Crystal & Space group & Case & Method & Remark & Highest optical phonon frequency at Γ [1/cm] \\
\hline
V2Pd8NiRu & C2/m & +2.4% uniaxial strain along [010], other dimensions held & PBEsol & without LO-TO splitting & 240 \\
Hg$_{2}$MgSSe$_{2}$ & P3m1, trigonal & - & r2SCAN & without LO-TO splitting & 236 \\
RuCa$_{2}$ & Fm$\bar{3}$m, cubic & - & LDA & without LO-TO splitting & 199 \\
triclinic RbPCl3F & P1 & - & r2SCAN & without LO-TO splitting & 782 \\
Cd4ZnSTe4 & R3m & -1% biaxial strain in the (11-20) plane & PET-MAD-S 1.6 (machine-learned potential) & without LO-TO splitting & 272 \\
ScBiO$_{2}$S & P4mm, tetragonal & - & LDA & without LO-TO splitting & 556 \\
Cu3Au-type InNi$_{3}$ & - & -1.2% uniaxial strain along [001] & HSE06 & without LO-TO splitting & 255 \\
MgHgZn2S4 & I-42m & - & r2SCAN & without LO-TO splitting & 375 \\
Sn$_{3}$Mn$_{4}$Ba$_{4}$Ge & I4mm, tetragonal & - & MACE-MPA-0 (machine-learned potential) & not the ground state; without LO-TO splitting & 177 \\
ZnCd$_{2}$O$_{3}$ & Cc, monoclinic & - & PET-MAD-S 1.6+D3(BJ) (machine-learned potential) & without LO-TO splitting & 534 \\
IrV$_{5}$ & Cmmm, orthorhombic & - & r2SCAN & without LO-TO splitting & 316 \\
CuRu$_{4}$Ta$_{3}$ & Pmmm, orthorhombic & +3% uniaxial strain along [001] & HSE06 & without LO-TO splitting & 235 \\